First-principles data

HSE06 predicts that C on N's site next to O on N's site in h-BN (P63/mmc) (at the measured lattice, charge +1, spin 1/2, about Cs symmetry, nucleus: B with 1 N at 1.40 Å, 1 C at 1.49 Å and 1 O at 1.49 Å, 1.49 Å from the atom with the most spin) (remark: in a test radical the isotropic part was over 25% off the all-electron value) has an isotropic ¹¹B hyperfine coupling a of -21.3 MHz and an axial ¹¹B hyperfine coupling b (A∥ = a + 2b) of -3.02 MHz.